First-principles data

clean (0001) surface of ruthenium, band of the symmetric C-H stretch of CH3 bonded to N (mixed with the symmetric C-H stretch of CH2 bonded to N and Ru; one mode per cell) at the reacting site after the step NMe2* → MeN=CH2* + H* (earlier: NMe2 is adsorbed alone), computational cell 1.0 nm² in area; rev-vdW-DF2 (remark: the product may have lower forms); ⟨d⟩ of the stretching bonds: 1.107 Å